{"formula": "Ca5CoO6", "sg": "C2/m", "case": "(10-1) surface, ending in Ca5CoO6 over Ca5CoO6", "xc": "r2SCAN+U", "specific surface energy [J m⁻²]": 0.77}
{"formula": "Y₂Mo₃O₁₂", "sg": "Pba2, orthorhombic", "case": "substitutional Co on the Mo site (Co_Mo), 4c site (0.2, 0.51, 0.09)", "xc": "r2SCAN with HSE06 band edges", "remark": "further charges may be stable", "(2−/3−) thermodynamic transition level above the valence band edge [eV]": 4.57, "(2−/3−) thermodynamic transition level below the conduction band edge [eV]": 0.46}